First-principles data

Within RPBE on r2SCAN geometries, Nb interstitial in a-W₆₄B₂₀N₁₆ (optimized from starting points in the largest free-volume pockets, avg. over sites) (remark: the same calculation in r2SCAN missed its lab check; a learned potential made the glass; single hops understate the barrier to diffusion) is found to have a lowest single-hop migration barrier of 2.55 eV and a solution energy at the saddle point of the lowest-barrier hop, relative to bulk Nb of 2.49 eV.